First-principles data

Crystal	Space group	Case	Functional	Result
Ni7(TeO3)6Cl2	R-3	-	r²SCAN+U and HSE06	static permittivity 7.8
CaV3O5	P21/m	-	r²SCAN+U and HSE06	highest polar longitudinal frequency 753 cm-1
AuAsS	Pca21	at 300 K	r²SCAN+rVV10	frequency below which heat is carried in 100 nm grains (50%) 50 cm-1; frequency below which heat is carried in 100 nm grains (90%) 96 cm-1
Cs2Ag2PaTe4	C2/m	at 300 K	r²SCAN+rVV10	median free path (heat carriers) 16 nm; median speed (heat carriers) 1.4 km/s; median lifetime (heat carriers) 11 ps
MgCdSe2	Cm	-	r2SCAN meta-GGA	refractive indices for light polarised (at θ = 37° from z and φ = 180° from x) 2.255; refractive indices for light polarised (along b) 2.264; refractive indices for light polarised (at θ = 53° from z and φ = 0° from x) 2.283
lithium arsenate (Li3AsO4)	Pmn21	p-type carriers	r²SCAN with spin–orbit coupling	Seebeck coefficient at 300 K (doping 1e+18 per cm³) 696 μV/K; Seebeck coefficient at 300 K (doping 1e+19 per cm³) 499 μV/K; Seebeck coefficient at 300 K (doping 1e+20 per cm³) 308 μV/K; Seebeck coefficient at 300 K (doping 1e+21 per cm³) 153 μV/K
Sr4ZrN4	P-1	-	r2SCAN meta-GGA	electron Frohlich coupling 1.25; electron polaron binding 63 meV; electron polaron mass 0.50 m_e; mean longitudinal polar phonon 50 meV
parakeldyshite (Na2ZrSi2O7)	P-1	at 300 K	r2SCAN meta-GGA	cubic forces at classical thermal displacements percent of harmonic 14; four phonon percent of heat carrying phonons scattering 18; tunnelling percent of conductivity 30
Cs2UO2Se2	C2/m	at 600 K	r²SCAN+rVV10	cubic forces at classical thermal displacements percent of harmonic 26; four phonon percent of heat carrying phonons scattering 22; tunnelling percent of conductivity 13
ordered Hf0.5Zr0.5O2	P21	p-type carriers	PBEsol on HSE06 bands with spin–orbit coupling	conductivity mass at 300 K (a) 6.8 m_e; conductivity mass at 300 K (b) 2.5 m_e; conductivity mass at 300 K (c) 1.2 m_e
K2Li(NH2)3	P42/m	-	r2SCAN meta-GGA	highest polar longitudinal frequency 3456 cm-1
ordered Mg0.5Cd0.5S	P3m1	-	r2SCAN meta-GGA	highest phonon frequency 389 cm-1; highest longitudinal phonon frequency at gamma 389 cm-1; mean phonon frequency 209 cm-1; Debye temperature of the mean phonon frequency 401 K; widest phonon gap 12 cm-1; zero point energy 38.9 meV/atom